{"compound": "monoclinic Ba2ZnO3(010) covered by fcc Au(111)", "method": "r2SCAN+rVV10", "remark": "this method failed a lab check: work of separation", "work of separation [J m⁻²]": 0.66}